Calculated properties

- beta-Si3N4, substitutional Se impurity at the N site (SeN), N site, CN = 3 (Si), d_avg = 1.73 Å, M = 0 μB (q = +1), 1 μB (q = 0), metastable at q = +1: HISS (remark: one charge is never the lowest (negative U)) offset ΔQ of the potential energy curve minima for charge states +1 and 0 4.82 amu^½ Å, largest atomic displacement between the +1 and 0 charge states 0.77 angstrom